First-principles data

VGe3 (Pm-3n) by DFT-r2SCAN (remark: doubtful) -> spin polarisation of the electronic states near the Fermi level -11.54 %
La₂MoN₂O₂ (P6̄m2), 6 GPa by LAK (remark: doubtful) -> spin polarisation of the electronic states near the Fermi level 10.78 %
Ba₂TiRuO₆ (P4/mmm) by r2SCAN+rVV10 (remark: doubtful) -> spin polarisation of the electronic states near the Fermi level -82.69 %, largest single-site spin moment (m_max) 1.412 μ_B
Nd₂ZnTiO₆ (P4/mmm), 5 GPa by DFT-PBEsol -> spin polarisation of the electronic states near the Fermi level 96.98 %, largest single-site spin moment (m_max) 2.968 μ_B
HfNb2VO8 (Cmmm) by DFT-r2SCAN -> spin polarisation of the electronic states near the Fermi level 84.54 %, largest single-site spin moment (m_max) 1.863 μ_B
TiAg3 (Pm-3m) by DFT-PBEsol -> spin polarisation of the electronic states near the Fermi level 53.40 %, arithmetic mean of the Voigt and Reuss shear moduli 19.84 GPa, Young's modulus E in the Hill approximation 56.25 GPa, elastic stiffness c44 45.62 GPa
Ca₂RuSnO₆ (P4/mmm), in the Pb₂RuSnO₆ lattice by DFT-PBEsol (remark: doubtful) -> spin polarisation of the electronic states near the Fermi level -35.48 %, largest single-site spin moment (m_max) 1.330 μ_B
MnNi₂Si (Pm3̄m) by DFT (LDA) (remark: not the ground state) -> spin polarisation of the electronic states near the Fermi level -36.76 %, largest single-site spin moment (m_max) 3.596 μ_B
Sc₂CuO₄ (R3m) by DFT-PBEsol -> spin polarisation of the electronic states near the Fermi level -87.42 %
TiCo (Pm3̄m) by TPSS (remark: not the ground state; doubtful) -> spin polarisation of the electronic states near the Fermi level 64.05 %
Li₂FeNiO₄ (I4̄m2), under biaxial strain of -1.6% in the (110) plane by DFT-PBEsol -> spin polarisation of the electronic states near the Fermi level -50.95 %, largest single-site spin moment (m_max) 2.666 μ_B, strain energy per atom 3.794 meV atom⁻¹, mean in-plane stress σ_∥ (positive = tensile) -4.366 GPa
Fe₅Co₃Pd₂ (P4/mmm) by DFT (LDA) -> spin polarisation of the electronic states near the Fermi level -49.32 %, largest single-site spin moment (m_max) 2.650 μ_B